According to r2SCAN, BeZn2SeTe2 in P63mc has a lowest optical phonon at the zone centre (negative if imaginary) of 30.45 cm⁻¹.